{"compound": "In3AsSb2", "space_group": "Imm2", "system": "(010) surface plane, 13.5 Å film", "method": "PBE+D4", "computed band gap [eV]": 0.4}
{"compound": "InAlAsSb", "space_group": "R3m", "system": "(11-20) surface, 4.4 Å film", "method": "PW91", "remark": "doubtful: it includes the strain energy of another functional's geometry", "surface energy [J/m²]": 0.4}